Simulation summary

We ran r²SCAN + transition-state theory with r²SCAN vibrations on the surface vacancy on fcc Al(331) (ideal cut) (remark: this method missed its lab check on pure metals' adatoms) and found that its log10 of the defect's own diffusion coefficient in cm²/s at 300 °C (across [-110]) is -12.0, its log10 of the surface mass-transport diffusivity δD in cm³/s at 100 °C (across [-110]) is -29.0, its log10 of the surface mass-transport diffusivity δD in cm³/s at 300 °C (across [-110]) is -21.7 and its log10 of the surface mass-transport diffusivity δD in cm³/s at 400 °C (across [-110]) is -19.7. When LaIr3Ge2 in P6/mmm, #191 (r2SCAN structure) is calculated with LAK + Boltzmann transport with a constant mean free path (remark: the same calculation in r2SCAN missed its lab check; so anisotropic that a polycrystal's value can lie far from the mean), the apparent carrier density from the size of the mean Hall coefficient at 295 K is 2.62 ×10²² cm⁻³ and the Hall mobility at 295 K per nm of mean free path is 1.44 cm²/(V s). We ran r²SCAN on HSE06 geometries on substitutional C complexed with C at an interstitial site (C_{Si}–C_{i}) in Si (charge 0, spin 1, about D2d symmetry, nucleus: Si with 4 Si at 2.35 Å, 3.43 Å from the atom with the most spin, mean of 8 alike) (remark: the isotropic part lacks core polarization) and found that its isotropic ²⁹Si hyperfine coupling a is -18.4 MHz and its axial ²⁹Si hyperfine coupling b (A∥ = a + 2b) is -2.26 MHz. When CO on Co/Si-terminated CoSi(100) is calculated with r²SCAN+rVV10//rev-vdW-DF2 (remark: the same calculation in rev-vdW-DF2 missed its lab check; the slab's lower magnetic state isn't used), the adsorption energy (negative if bound) is -2.26 eV and the formation energy (against CH4(g), H2O(g) and H2(g)) is 0.81 eV.